{"formula": "Al3PO7", "sg": "R3m", "case": "neutral H interstitial, 33-atom cell, from the pure elements", "xc": "r2SCAN", "energy of formation [eV]": 4.84}